Simulation summary

With HSE06, we obtain for an interstitial K atom (K_i) in CuAu-ordered GaAlAs2 (space group P-4m2) (ordered alloy) a dNN(K–Ga) at q = +1 of 2.71 Å.